Computed values

formula & symmetry & case & theory & result \\
\hline
trigonal ordered In0.875Al0.125P0.375Sb0.625 & P3m1, #156 & biaxial ε∥ = +0.8%, (0001) plane & PET-OMAD-S (machine-learned potential) & atomic volume 30.5 Å³ per atom \\
rhombohedral ordered Sn0.125Si0.875 & R3, #146 & in the GeSi7 lattice & PBE & density of states within about 0.2 eV of the Fermi energy 0.119 states/eV per atom \\
rhombohedral CaMn4O8 & R-3m, #166 & - & WC & formation energy per atom -2.15 eV/atom \\
cubic ordered Ca0.5Sr0.5TiO3 & Fm-3m, #225 & - & MACE-MPA-0+D3(BJ) (machine-learned potential) & lowest zone-centre optic mode frequency (negative when imaginary) -170.1 cm-1 \\
trigonal Cs2NaF3 & P-3m1, #164 & - & PET-MAD-S 1.6 (machine-learned potential) & atomic volume 21.6 Å³ per atom \\
monoclinic CaZrNi4Ge4 & C2/m, #12 & - & PBEsol & atomic volume 15.2 Å³ per atom \\
InGa3Al2N6 & R3 & - & LDA & conduction-band effective mass 0.20 m0 \\
monoclinic ScInSi2O7 & C2/c, #15 & - & r2SCAN+rVV10 & conduction-band effective mass 0.47 m0 \\